Calculated properties

La2NiCuSn2 (P-6m2), element: Ni / r2SCAN, with a core hole / mean E_B(Ni 2p3/2) with the core hole included: 851.71 eV / largest Ni 2p3/2 core-level shift between any two sites: 0.00 eV
CaNiBN (P4/nmm), element: Ni / r2SCAN, with a core hole / mean E_B(Ni 2p3/2) with the core hole included: 853.01 eV / largest Ni 2p3/2 core-level shift between any two sites: 0.00 eV
Nb4NiGe (P4/mcc), element: Ni / r2SCAN, with a core hole / mean E_B(Ni 2p3/2) with the core hole included: 853.10 eV / largest Ni 2p3/2 core-level shift between any two sites: 0.00 eV
BaNiP (P63/mmc), element: Ni / r2SCAN, with a core hole / mean E_B(Ni 2p3/2) with the core hole included: 851.95 eV / largest Ni 2p3/2 core-level shift between any two sites: 0.00 eV